Simulation summary

- ScZrIn (I4mm), (100) surface, 8.2 Å film: r2SCAN+D3(BJ) surface energy 1.84 J/m2
- Nb2TaZr (P4/mmm), W substitutional on Nb, doped with 25% tungsten: mBEEF near-Fermi-level density of states (DOS, window half-width ≈ 0.4 eV) 1.390 states/eV per atom